Crystal; Symmetry; Method; Calculated least direct gap [eV]
LiCaBr3; P21/m, no. 11; HSE; 5.97